First-principles data

| Compound | Space group | System | Theory | Remark | ω$_{max}$(Γ) [cm-1] |
|---|---|---|---|---|---|
| GeSiO4 | Cmmm | +1% uniaxial strain along [100] | DFT (PBEsol) | without LO-TO splitting | 863 |
| Sn$_3$BrI$_5$ | P3m1, no. 156 | - | rVV10 | without LO-TO splitting | 146 |